ZrZn (space group Pm-3m), (100) surface; RPBE (remark: on the Zr side of (100), next to Zr); RPBE energy barrier for NH₃ dissociation from the molecularly adsorbed state 0.54 eV; RPBE energy of the NH₃ dissociation transition state relative to the gas-phase molecule and clean surface -0.401 eV; DFT-RPBE energy of side-by-side NH₃ dissociation products -2.55 eV
TmCoC₂ (space group #38), (100) surface; RPBE (remark: on (100), nearest to Co and Tm); RPBE energy barrier for NH₃ dissociation from the molecularly adsorbed state 0.70 eV; RPBE energy of the NH₃ dissociation transition state relative to the gas-phase molecule and clean surface -0.19 eV; DFT-RPBE energy of side-by-side NH₃ dissociation products -1.15 eV
HfZrO (space group #14), (011) surface; RPBE (remark: on (011), next to Hf); RPBE energy barrier for NH₃ dissociation from the molecularly adsorbed state 0.68 eV; RPBE energy of the NH₃ dissociation transition state relative to the gas-phase molecule and clean surface -0.08 eV